{"formula": "HfZrTaS₆", "case": "2D form", "xc": "r²SCAN+rVV10", "density of states N(E) averaged over approximately E_F ± 0.4 eV [states/eV per atom]": 0.380}
{"formula": "TaMnPt₂", "sg": "P4/mmm, No. 123", "case": "neutral manganese-on-tantalum antisite defect, 32-site supercell", "xc": "PBEsol", "density of states N(E) averaged over approximately E_F ± 0.4 eV [states/eV per atom]": 0.529, "spin polarization around the Fermi energy [%]": -27.14, "total spin magnetic moment of the cell [μ_B]": 22.62, "largest single-site spin moment (m_max) [μ_B]": 3.911}
{"formula": "Mg3HgSe4", "sg": "Pmn21", "case": "Ag substituting for Hg, 1 in 4", "xc": "PBEsol", "remark": "doubtful: the moment doesn't fit the electron count, so bands are partly filled on this k-mesh", "total spin magnetic moment of the cell [μ_B]": 0.794, "largest single-site spin moment (m_max) [μ_B]": 0.127}
{"formula": "YZnIn₂", "sg": "P4/mmm, No. 123", "xc": "r2SCAN", "density of states N(E) averaged over approximately E_F ± 0.4 eV [states/eV per atom]": 0.337}
{"formula": "Au₉Sn", "sg": "C2/m, No. 12", "case": "(010) surface plane, 8.3 Å thick film", "xc": "HSE06", "work function φ [eV]": 4.87}
{"formula": "hcp Ag", "sg": "P63/mmc", "case": "Nb substituting for Ag, 4.17% Nb", "xc": "OFR2", "density of states N(E) averaged over approximately E_F ± 0.4 eV [states/eV per atom]": 0.379}
{"formula": "Hf₅Ru₆Sn", "sg": "Immm, No. 71", "case": "(001) surface plane, 13.6 Å thick film", "xc": "PBEsol", "work function φ [eV]": 4.47}
{"formula": "ordered Ni₂Ge₀.₅Si₀.₅", "sg": "Pmn2₁, No. 31", "xc": "BLYP", "density of states N(E) averaged over approximately E_F ± 0.4 eV [states/eV per atom]": 0.430}